Calculated properties

DD-RSH-CAM run on KNCO (#160) finished: calculated lowest direct bandgap = 9.236 eV
r2SCAN-L run on ZnNbVO6 (Cm) finished: calculated lowest direct bandgap = 2.341 eV
r2SCANh run on C₂F₃N (#36), at p = 3 GPa finished: calculated lowest direct bandgap = 8.351 eV
HSE06 hybrid DFT run on BeCd5Te6 (P3m1), on the lattice of BeZn5Te6 finished: calculated lowest direct bandgap = 2.268 eV